Formula; System; Method; Remark; Result
Cl substituting for Si at the Σ9 (221)[1-10] symmetric tilt grain boundary in fluorite CoSi2; one impurity atom per 1.27 nm²; DFT (PBEsol); not checked against measurements; Δ(2γ_int) per solute atom in the Rice-Wang model, solute at its most stable site on either fracture surface (negative = embrittling) -2.39 eV
Ru vacancy on Ru/Si-terminated Pnma Ru2Si(010); bulk-truncated surface; RPBE; "the same calculation in r2SCAN missed its lab check on pure metals' adatoms; a lower path may exist; this ideal face wouldn't be stable in equilibrium"; "E_m (∥ [100]) 1.41 eV; diffusion activation energy parallel to [100], including the defect formation energy, for the stoichiometric crystal at 300 °C 2.12 eV; migration barrier perpendicular to [100] 2.03 eV; sum of formation and migration energies for diffusion across [100], stoichiometric composition at 300 °C 2.73 eV; transition-state energy above the lowest-lying metastable state on the migration path across [100] 1.97 eV"
wurtzite-type AlN with indium substituted on 25% of the cation sites; zero stress, single Al36In12N48 SQS, lowest-energy unconstrained switching path found, 48 f.u. reversed; r2SCAN+rVV10; not checked against measurements; ferroelectric switching energy barrier 97.2 meV per formula unit
SiMe2Cl2 adsorbed on β-Si3N4(0001) with 6.0 NH2 and 6.0 NH per nm²; undissociated, 0.67 molecules/nm²; HSE06-D3//r2SCAN+rVV10; not checked against measurements; binding energy to the surface (negative if bound) -0.53 eV
antipolar o-ZrO2 (Pbca) with 6.25% of cation sites occupied by Y and 6.25% by Ta; fully relaxed, single Zr28Y2Ta2O64 SQS; r2SCAN+rVV10; -; cell volume per cation 33.75 Å^3
a-Al2O3 with a surface OH coverage of 7.2 per nm²; reaction O-H* + SiH3Me → O-SiH2Me* + H2 (SiH3Me = methylsilane), 1.11 nm² surface unit cell; optB88-vdW//r2SCAN+rVV10; "r2SCAN+rVV10 missed its lab check on barriers; a higher saddle may lie on the way; includes a surface proton's move; one patch of a glass that a learned potential made; other bonds change too; the slab has a lower form"; activation energy E_a referenced to the adsorbed state 0.86 eV
gaseous Ga(OAc)2; name: bis(acetato)gallium; binary-encounter-Bethe (BEB) theory on Hartree-Fock orbitals with an ωB97M-V threshold; not checked against measurements; "total electron impact ionisation cross-section at 10 eV 0.204 Å²; total electron impact ionisation cross-section at 12 eV 0.406 Å²; total electron impact ionisation cross-section at 15 eV 1.12 Å²; total electron impact ionisation cross-section at 20 eV 3.76 Å²; total electron impact ionisation cross-section at 30 eV 8.77 Å²; total electron impact ionisation cross-section at 50 eV 13.8 Å²"
amorphous InGaZnO4; "Zn atom (bonded to 5 O; 2.98 Å from the defect) at an O vacancy holding two H (charge +2; as one H on metal and a hydroxyl; the missing O was bonded to 3 In and 1 Ga; nearest metals In at 2.1 Å, In at 2.2 Å, Ga at 2.3 Å, In at 2.4 Å and Ga at 3.4 Å)"; LAK on r2SCAN geometries; "such values missed their lab check; a learned potential made the glass"; zinc-67 quadrupolar coupling C_Q -12.4 MHz
strontium-doped TiO2 anatase (2 Sr in place of titanium and 2 vacant oxygen sites in 8 formula units); most stable of the configurations tested, unstressed P-1 structure, axes as in ideal anatase with a ≤ b; PBEsol on r2SCAN+rVV10 geometries; "this method missed its lab check; the anatase cell is probably only metastable; the anatase cell is partly reconstructed"; "ε_∞ along a 4.56; ε_∞ (E ∥ b) 4.21; high-frequency dielectric constant along c 4.67"
wurtzite Al0.67Sc0.33N with B on 8.33% of the cation sites; (0001) film at -2% biaxial strain, one quasi-random Al28Sc16B4N48 cell, uniform polarization reversal through the layered hexagonal structure; DFT-LDA; "the same calculation in r2SCAN+rVV10 missed its lab check; real films switch at far lower fields"; "forward intrinsic coercive field (maximum-slope estimate from the switching path) 23.4 MV/cm; intrinsic coercive field from the maximum slope of the switching path, backward 38.8 MV/cm"
CHCO_ads on ruthenium (0001); -; r2SCAN+rVV10//rev-vdW-DF2; the same calculation in rev-vdW-DF2 missed its lab check; formation energy (gas-phase references: CH4, H2O, H2) 2.25 eV
a-Al2O3 on a-InGaZn4O7; "O atom (bonded to 1 Sn at 1.97 Å, 1 In at 2.15 Å and 2 Zn at 2.15 to 2.25 Å; bonded to the added Sn; 3.6 Å into the amorphous InGaZn4O7 from the interface) at Sn on Zn's site with added H (charge +3; 3.3 Å into the amorphous InGaZn4O7 from the interface) in a stack"; PBEsol ΔSCF on HSE06 geometries; "atoms' shifts narrowly missed their lab check; one small model of the interface"; "defect-induced shift in the O 1s binding energy of the same atom 1.31 eV; O 1s ΔBE, initial-state part (with defect minus without, same atom) 1.30 eV; final-state relaxation contribution to the O 1s BE shift vs. the same atom with no defect 0.01 eV"
gaseous HfH(vinyl)3; name: hydridotrivinylhafnium; binary-encounter-Bethe (BEB) theory on Hartree-Fock orbitals with an ωB97M-V threshold; "not checked against measurements; Hartree-Fock's electronic state may differ from DFT's"; "peak electron-impact total ionization cross section (TICS) 19.3 Å²; incident electron energy at maximum ionization cross section 70 eV"
the gas-phase reaction CF3CHO → CF3 + HCO; -; CCSD(T)//PBE0-D3(BJ); not checked against measurements; molar reaction enthalpy at 298 K 345.3 kJ mol⁻¹
a-InGaZnO (In:Ga:Zn = 4:1:1); "O atom (bonded to 3 In and 1 Ga; to 4 In without the defect; 3.78 Å from the defect) at an O vacancy (charge +2; the missing O was bonded to 3 In and 1 Ga; nearest metals In at 2.2 Å, In at 2.3 Å, In at 2.4 Å, Ga at 2.4 Å and In at 3.1 Å)"; DFT (r2SCAN); "such values missed their lab check; a learned potential made the glass"; "¹⁷O C_Q -2.24 MHz; EFG asymmetry parameter η 0.20"
a-Ta2O5; one N2 molecule, TS geometry at one supercell's bottleneck, ringed by 5 Ta and 5 O atoms and centred 1.86 Å from the nearest atom of the empty host, with a closest N–O contact of 2.59 Å; r2SCAN+rVV10; a learned potential made the glass; "highest harmonic vibrational wavenumber of the guest in the rigid glass 2450 cm^-1; 2nd highest guest harmonic frequency in the frozen-host approximation 280 cm^-1; 3rd highest harmonic frequency from the guest-only partial Hessian 270 cm^-1; 4th highest harmonic frequency of the guest (host atoms fixed) 220 cm^-1; 5th highest harmonic frequency of the guest (host atoms fixed) 110 cm^-1"